Calculated properties

With derived from AMSET without the carriers' screening of phonons (r²SCAN's bands fitted to HSE06's, with spin-orbit coupling), and from the phonons' Boltzmann equation (r²SCAN), we obtain for Cu3Au3Nb2Se8 [P222] a peak p-type ZT at 600 K with the lattice thermal conductivity scaled from 300 K of 1.38.
Calculations on ZnSb2 [P41212] (temperature: 300) with derived from AMSET without the carriers' screening of phonons (r²SCAN's bands fitted to HSE06's, with spin-orbit coupling), and from the phonons' Boltzmann equation (r²SCAN) yield a peak p-type ZT at 600 K with the lattice thermal conductivity scaled from 300 K of 0.39.